formula	space group	method	remark	energy relative to the composition-weighted average of K2TeO3 and Na2TeO3 in their P-3 forms [meV atom⁻¹]
KNaTeO3	P3	MACE-MPA-0 (machine-learned potential)	doubtful: the cell and its end members may not have kept one structure	20.97